optB88-vdW predicts that ordered Cd0.5Hg0.5S0.25Se0.25Te0.5 (Cmm2) has a ΔE_f of -0.32 eV/atom.
optB88-vdW predicts that Au4H4SeS3 (Cm) (-2.4% biaxial strain parallel to (100), zero out-of-plane strain) has a calculated band gap of 1.53 eV.
HSE06+D3 predicts that ordered In1.5Al0.5S3 (Cm) (2 GPa) (remark: without LO-TO splitting) has a highest-frequency Γ mode without LO–TO splitting of 556 cm-1.
mBJ gives Zn4Cd2S3Se3 (P3m1) an electron band mass of 0.23 m0.
HLE17 gives AlScO3 (Pmn21) (remark: doubtful) a hole eff. mass (directional harmonic avg.) of 3.327 m0.
PET-OMat-S (machine-learned potential) predicts that GaRhRuHf (F-43m) (remark: without LO-TO splitting) has a highest-frequency Γ mode without LO–TO splitting of 202 cm-1.
DFT-r2SCAN gives Ta2MoSi2 (P4/mbm) a ΔE_f of -0.52 eV/atom.
DFT (LDA) predicts that HfZrTiSe6 (P3m1) has a DOS within ~0.2 eV of E_F of 0.175 states/eV per atom.